DFT results

When BPSe4 (I-4, No. 82) is calculated with optB86b-vdW, the harmonic mean of the directional hole effective masses is 0.413 m₀. When a freestanding sheet of La2PbI2 (P-3m1, No. 164) (1-layer slab) is calculated with optB86b-vdW (remark: doubtful: the gap is so narrow that the bands may be inverted), the harmonic mean of the directional hole effective masses is 0.503 m₀. When Li10CuAgO8 (C2/m, No. 12) is calculated with GGA-PBEsol (remark: doubtful: two programs disagree under PBEsol), the harmonic mean of the directional hole effective masses is 3.937 m₀. We ran rev-vdW-DF2 on Se3S5 (P1, No. 1) (remark: doubtful) and found that its harmonic mean of the directional hole effective masses is 0.322 m₀.